Simulation summary

MnZrSe4 in C2/m was studied in r²SCAN+rVV10, where its average on-site harmonic force constant for manganese equals 133 N/m, its average on-site harmonic force constant for zirconium equals 128 N/m and its average on-site harmonic force constant for selenium equals 105 N/m.

strontium iron arsenide in I4/mmm was studied in DFT (r2SCAN), where its average on-site harmonic force constant for strontium equals 50 N/m, its average on-site harmonic force constant for iron equals 132 N/m and its average on-site harmonic force constant for arsenic equals 135 N/m.

Within r²SCAN+U+rVV10, Co(NO3)2·2H2O in P21/c is found to have an average on-site harmonic force constant for cobalt of 196 N/m, an average on-site harmonic force constant for nitrogen of 935 N/m, an average on-site harmonic force constant for hydrogen of 277 N/m and an average on-site harmonic force constant for oxygen of 442 N/m.

Within DFT (r2SCAN), B-vanadia is found to have an average on-site harmonic force constant for vanadium of 524 N/m and an average on-site harmonic force constant for oxygen of 247 N/m.

Within r²SCAN+rVV10, Ba2HfTe2S2 in I4/mmm is found to have an average on-site harmonic force constant for barium of 55 N/m, an average on-site harmonic force constant for hafnium of 159 N/m, an average on-site harmonic force constant for tellurium of 71 N/m and an average on-site harmonic force constant for sulfur of 113 N/m.

Within DFT (r2SCAN), ScAgSi2O6 in C2/c is found to have an average on-site harmonic force constant for silver of 61 N/m, an average on-site harmonic force constant for scandium of 267 N/m, an average on-site harmonic force constant for silicon of 703 N/m and an average on-site harmonic force constant for oxygen of 315 N/m.

Within r²SCAN+U, NiSeO2 in P1 is found to have an average on-site harmonic force constant for nickel of 161 N/m, an average on-site harmonic force constant for selenium of 316 N/m and an average on-site harmonic force constant for oxygen of 204 N/m.

Al2MoO6 in P42/mnm was studied in DFT (r2SCAN), where its average on-site harmonic force constant for aluminum equals 277 N/m, its average on-site harmonic force constant for molybdenum equals 582 N/m and its average on-site harmonic force constant for oxygen equals 263 N/m.

ordered Hg0.5Cd0.5O in C2/m was studied in DFT (r2SCAN), where its average on-site harmonic force constant for mercury equals 246 N/m, its average on-site harmonic force constant for cadmium equals 136 N/m and its average on-site harmonic force constant for oxygen equals 170 N/m.

Within r²SCAN+U+rVV10, MoSn2F8 in P-1 is found to have an average on-site harmonic force constant for tin of 142 N/m, an average on-site harmonic force constant for molybdenum of 572 N/m and an average on-site harmonic force constant for fluorine of 111 N/m.

Ag2GeTeO6 in R3 was studied in DFT (r2SCAN), where its average on-site harmonic force constant for silver equals 49 N/m, its average on-site harmonic force constant for germanium equals 403 N/m, its average on-site harmonic force constant for tellurium equals 710 N/m and its average on-site harmonic force constant for oxygen equals 233 N/m.

ReNaKH9 in Pnma was studied in DFT (r2SCAN), where its average on-site harmonic force constant for potassium equals 31 N/m, its average on-site harmonic force constant for sodium equals 31 N/m, its average on-site harmonic force constant for rhenium equals 1046 N/m and its average on-site harmonic force constant for hydrogen equals 104 N/m.

fluorapatite (pentacalcium fluoride triphosphate) was studied in DFT (r2SCAN), where its average on-site harmonic force constant for calcium equals 126 N/m, its average on-site harmonic force constant for phosphorus equals 1039 N/m, its average on-site harmonic force constant for oxygen equals 331 N/m and its average on-site harmonic force constant for fluorine equals 73 N/m.

BiCa2Sr2SbO in I4mm was studied in r²SCAN+rVV10, where its average on-site harmonic force constant for strontium equals 64 N/m, its average on-site harmonic force constant for calcium equals 93 N/m, its average on-site harmonic force constant for bismuth equals 80 N/m, its average on-site harmonic force constant for antimony equals 81 N/m and its average on-site harmonic force constant for oxygen equals 82 N/m.

Within r²SCAN+U, SnNiSbO6 in C2/c is found to have an average on-site harmonic force constant for nickel of 148 N/m, an average on-site harmonic force constant for tin of 392 N/m, an average on-site harmonic force constant for antimony of 517 N/m and an average on-site harmonic force constant for oxygen of 215 N/m.

Within DFT (r2SCAN), Rb2CdC2O6 in R-3m is found to have an average on-site harmonic force constant for rubidium of 57 N/m, an average on-site harmonic force constant for cadmium of 128 N/m, an average on-site harmonic force constant for carbon of 842 N/m and an average on-site harmonic force constant for oxygen of 359 N/m.

CuB2O4 in I-42d was studied in DFT (r2SCAN), where its average on-site harmonic force constant for copper equals 232 N/m, its average on-site harmonic force constant for boron equals 514 N/m and its average on-site harmonic force constant for oxygen equals 418 N/m.

CaNiP4O12 in C2/c was studied in r²SCAN+U, where its average on-site harmonic force constant for calcium equals 151 N/m, its average on-site harmonic force constant for nickel equals 184 N/m, its average on-site harmonic force constant for phosphorus equals 1039 N/m and its average on-site harmonic force constant for oxygen equals 395 N/m.

titanium triselenide in P21/m was studied in r²SCAN+rVV10, where its average on-site harmonic force constant for titanium equals 168 N/m and its average on-site harmonic force constant for selenium equals 124 N/m.

HfMnMg2O6 in R3 was studied in r²SCAN+U, where its average on-site harmonic force constant for magnesium equals 171 N/m, its average on-site harmonic force constant for manganese equals 439 N/m, its average on-site harmonic force constant for hafnium equals 381 N/m and its average on-site harmonic force constant for oxygen equals 219 N/m.

Sr3MnN3 in P63/m was studied in DFT (r2SCAN), where its average on-site harmonic force constant for strontium equals 91 N/m, its average on-site harmonic force constant for manganese equals 347 N/m and its average on-site harmonic force constant for nitrogen equals 135 N/m.

Within r²SCAN+U, Ag6CoF12 in P-1 is found to have an average on-site harmonic force constant for silver of 116 N/m, an average on-site harmonic force constant for cobalt of 312 N/m and an average on-site harmonic force constant for fluorine of 70 N/m.

Ag4(SO4)Te in P213 was studied in DFT (r2SCAN), where its average on-site harmonic force constant for silver equals 63 N/m, its average on-site harmonic force constant for tellurium equals 105 N/m, its average on-site harmonic force constant for sulfur equals 1112 N/m and its average on-site harmonic force constant for oxygen equals 321 N/m.

Within DFT (r2SCAN), TiFeIrAl in F-43m is found to have an average on-site harmonic force constant for titanium of 240 N/m, an average on-site harmonic force constant for iron of 190 N/m, an average on-site harmonic force constant for iridium of 287 N/m and an average on-site harmonic force constant for aluminum of 181 N/m.